Simulation summary

ωB97X-D3(BJ) predicts that gaseous Zn(acac)⁺ (singlet, cation of: (acetylacetonato)zinc) has an energy of zero-point vibrations of 3.096 eV.
ωB97M(2) with measured sublimation enthalpies predicts that the reaction MoH2Cp2(g) + 20/3 O3(g) → Mo(s) + 10 CO2(g) + 6 H2(g) (remark: the same calculation in ωB97M-V missed its lab check) has an enthalpy change of the reaction at 298 K of -54.96 eV.
hybrid DFT (HSE06) gives a fluorine-on-oxygen substitution paired with the gallium vacancy (FO–VGa) in monoclinic Ga<sub>2</sub>O<sub>3</sub> (charge -1, spin 1/2, on the Ga site with 4 O at a mean 1.84 Å and the O site with 3 Ga at a mean 1.91 Å, about Cs symmetry, nucleus: O with 2 Ga at 1.97 to 1.98 Å, with the most spin) a Fermi contact hyperfine coupling a<sub>iso</sub> of ¹⁷O of -47.6 MHz, an electron–nuclear dipolar coupling constant T for ¹⁷O (A∥ = A<sub>iso</sub> + 2T) of -135 MHz, a ¹⁷O quadrupolar coupling constant C<sub>Q</sub> of -14.6 MHz, a η<sub>EFG</sub> of 0.31, a N↑ − N↓ in the atom's Voronoi cell of 0.931 electrons and a site-projected net spin of s character (PAW sphere) of 0.013 electrons.
ωB97M-V//r²SCAN+rVV10 predicts that the reaction N-H* + Hf(MeCp)2Me2 → N-Hf(MeCp)2Me* + CH4 (Hf(MeCp)2Me2 = dimethylbis(methylcyclopentadienyl)hafnium) at a full inhibitor layer of acetylacetone (enol) (bound by Hacac + NH2* → C5H7O2* + NH3; 3.4 per nm²) on a-Si<sub>3</sub>N<sub>4</sub> with 4.3 NH<sub>2</sub>/nm² and 4.3 NH/nm² (1.16 nm² supercell) (remark: not checked against measurements; from a constrained structure, not a true saddle; its edge-sharing tetrahedra may be unusually reactive; one patch of a glass that a learned potential made; the slab has a lower form) has a transition-state energy relative to the separated reactants of 7.76 eV, a reaction barrier from the adsorbed state of 8.64 eV and a shift of the transition-state energy by the inhibitor, inhibited less uninhibited surface, each at its best site of 7.56 eV.
ωB97X-D3(BJ) predicts that gaseous WOCl4(OMe2)⁻ (doublet, anion of: tetrachloro(dimethyl ether)oxotungsten) has a center-to-ligand d<sub>min</sub>(W–O) of 1.671 Å, a maximum W–O distance (central atom to ligand) of 2.490 Å, a central atom–ligand distance d(W–Cl) of 2.378 Å, a smallest Cl–W–Cl valence angle of 88 °, a max. bond angle Cl-W-Cl of 160 ° and a smallest ∠(Cl–W–O) of 79 °.
r²SCAN on r²SCAN+rVV10 geometries predicts that a surface Ti atom (bonded to 8 Si, and to 2 C of the adsorbate; level with the adsorbate-free surface's top heavy atom) beside intact adsorbed thiophene on bare C54-TiSi2(001) (coverage 0.64 per nm²) (remark: the thin slab distorts; the surface is metastable, as it has a lower form) has a Bader effective charge of titanium in the ground state of 1.25 e and an atoms-in-molecules (AIM) charge on Ti with the core vacancy present and its charge counted of 0.85 e.
r²SCAN on HSE06 geometries predicts that Zr on Si's site in α-quartz SiO2 [P3221] (charge -1, spin 1/2, about C2 symmetry, nucleus: O with 2 Si at 1.61 to 1.62 Å, 3.52 Å from the atom with the most spin, mean of 2 alike) (remark: a lower, rearranged state exists) has a ¹⁷O quadrupolar coupling constant C<sub>Q</sub> of -5.26 MHz and a N↑ − N↓ in the atom's Voronoi cell of 0.018 electrons.
DFT (r2SCAN) predicts that a zirconium-on-silicon substitution (ZrSi) in CoSi<sub>2</sub> [#225] (remark: not checked against measurements) has a ΔE<sub>f</sub> relative to the most stable Zr site (Co-rich limit set by E<sub>f</sub> = 0 for a native defect) of 0.00 eV, a ΔE<sub>f</sub> relative to the most stable Zr site (Si-rich limit set by E<sub>f</sub> = 0 for a native defect) of 0.26 eV and a defect formation energy relative to the lowest-energy Zr site, with chemical potentials halfway between their extremes of 0.03 eV.
ωB97M-V//ωB97X-D3(BJ) predicts that the gas-phase dissociation TiCl2(OEt)⁺ → TiCl(OEt) + Cl⁺ (remark: not checked against measurements) has a 0 K dissociation energy of 9.46 eV.
optB88-vdW//PBE0-D3(BJ) predicts that the gas-phase reaction Al(CH2CHCH2)(C2H5)2 → AlH(CH2CHCH2)(C2H5) + C2H4 (remark: the same calculation in ωB97M-V missed its lab check) has an enthalpy of reaction at 298 K of 109.2 kJ mol⁻¹.
r²SCAN+rVV10 predicts that an R-type MoSe<sub>2</sub> homobilayer switching from AbA BcB to AbA CaC stacking by interlayer sliding (in-plane lattice strained +4% along both axes, site letters run upward, cations lowercase and anions uppercase) (remark: not checked against measurements) has a lattice constant (fixed at the monolayer value under this strain) of 3.434 Å, a change in the electrostatic potential step (top vacuum minus bottom vacuum) of 125.6 mV, a switchable 2D polarization (half the absolute change in out-of-plane dipole moment per unit area) of 0.556 pC/m, an interlayer binding energy E<sub>b</sub> of 20.56 meV/Å², a barrier height along the sliding path of 18.08 meV per unit cell and an interlayer sliding barrier per unit area of 1.770 meV/Å².
rev-vdW-DF2 gives CoCp2 adsorbed on bare TiN(100) (associative (non-dissociative) adsorption at 0.86 nm⁻²) (remark: the same calculation in r2SCAN+rVV10 missed its lab check) an adsorption energy, negative when adsorption is favourable of -0.78 eV.